bare W(110), surface W atom (bonded to 10 W, and to O and C of the adsorbate; level with the adsorbate-free surface's top heavy atom) beside reacted CoCp(CO)2 (split into C6H5CoO (on W) and CO (on W)), coverage 0.88 per nm² / r2SCAN on r2SCAN+rVV10 geometries (remark: other products may be lower) / Bader charge of W (ground state): 0.37 e / Bader charge of W (with the core hole, counting its charge): -0.19 e